First-principles data

Calculations on ScTaPd6 (P4/mmm) (under uniaxial strain of +4.5% in the [001] direction, other dimensions fixed) with PBEsol yield a mean distance to the nearest neighbour of 2.774 Å, a shortest distance from Sc to its first shell of neighbours of 2.774 Å and a longest distance from Sc to its first shell of neighbours of 2.897 Å. With r2SCAN, we obtain for CoPdNi2Si8 (Cm) (+1.6% biaxial strain in the (010) plane, other dimensions held) a mean distance to the nearest neighbour of 2.344 Å, a shortest distance from Si to its first shell of neighbours of 2.319 Å and a longest distance from Si to its first shell of neighbours of 2.974 Å. Calculations on CaMnBi2 (P4/nmm) ([110]–[001] shear strain: +1.5%) with PBE (remark: not the ground state) yield a mean distance to the nearest neighbour of 3.056 Å, a shortest distance from Mn to its first shell of neighbours of 2.815 Å and a longest distance from Mn to its first shell of neighbours of 2.815 Å. Calculations on LaYTa2O8 (C2) ((100) biaxial strain, ε∥ = -2.4%, ε⊥ = 0) with PBEsol yield a mean distance to the nearest neighbour of 1.967 Å, a shortest distance from Ta to its first shell of neighbours of 1.861 Å and a longest distance from Ta to its first shell of neighbours of 1.948 Å. Calculations on a free-standing 2D crystal of In4SSe2Te3 (using the Sb4SSe2Te3 cell parameters) with PBE yield a mean distance to the nearest neighbour of 2.687 Å, a height between the outermost atoms of 7.157 Å and a mean distance from the In site to its 6 nearest neighbours of 3.022 Å. With r2SCAN, we obtain for MoAl3 (P4/mmm) (using the CoAl3 cell parameters) a mean distance to the nearest neighbour of 2.669 Å and a mean distance from the Mo site to its 12 nearest neighbours of 2.698 Å. Calculations on hexagonal Rb3Sb (P63/mmc) (-4.5% uniaxial strain along [1-100], other dimensions held) with PBEsol yield a mean distance to the nearest neighbour of 3.607 Å, a shortest distance from Rb to its first shell of neighbours of 3.511 Å and a longest distance from Rb to its first shell of neighbours of 4.069 Å. Calculations on a sheet of NiOCl with PBEsol yield a mean distance to the nearest neighbour of 2.018 Å, a height between the outermost atoms of 4.867 Å, a lattice constant a of 3.061 Å, a lattice constant b of 3.746 Å and a mean distance from the Ni site to its 4 nearest neighbours of 1.950 Å.